{"formula": "trigonal La3PdGa5O14", "sg": "P321", "xc": "HSE", "optical permittivity ε_opt": 3.99, "refr. index": 2.00, "linear birefringence": 0.059, "sub-bandgap reflectance": 0.111, "α_e [Å³ per formula unit]": 36.1}